Computed values

Crystal; Symmetry; System; Functional; Result; observed
CdGa4As4Se; Cm; on the lattice of CdGa4P4Se; r²SCAN; calculated VBM–CBM gap 1.39 eV; -
NiFr2H4; I4/mmm; pressurized to 3 GPa; HSE06; volume per atom 20.7 Å3/atom; -
NiCoRu2Si4; Cmmm; (010)-plane biaxial strain: +1%; r²SCAN; "a 5.786 Å; b lattice parameter 7.976 Å; cell length c 4.082 Å; theoretical density 7.618 g/cm^3; ⟨dNN⟩ 2.453 Å; minimum first-shell distance around Ni 2.464 Å"; -
AgY; Cmcm; -; TM; calculated VBM–CBM gap 0.00 eV; AgY (B2 (CsCl type), Pm-3m): band gap 0 eV (a metal, no gap)
Mg2MnPN4; Fmm2; -; vdW-DF-C09; net magnetization 0.00 Bohr magnetons per atom; -
ZnMg3STe3; R3m; -; HSE06; heat of formation -1.01 eV per atom; -
SnCu2SiP4; I-4; -; r²SCAN; "theoretical density 4.281 g/cm^3; ⟨dNN⟩ 2.293 Å; a 5.377 Å; cell length c 10.67 Å; average of the 4 shortest interatomic distances from the Cu site 2.266 Å"; -
BaSr3Pt4Te4; C2/m; -0.5% uniaxial strain along [010]; r²SCAN; "maximum distance from Ba to its first-shell neighbors 3.521 Å; average Poisson strain 0.194 %"; -